otherwise H-covered Si(001)-2×1, band of the Si-H stretch of SiH bonded to Ge and two Si (one mode per cell) at the reacting site after the step Cl* + H* → HCl(g) (with one atom from each of two neighbouring top atoms that aren't dimerised (SiH-Cl and GeH-H); each site atom also has an outer H), 2.4 nm² cell by rev-vdW-DF2 (remark: the product may have lower forms) -> harmonic vibrational frequency 2083 cm⁻¹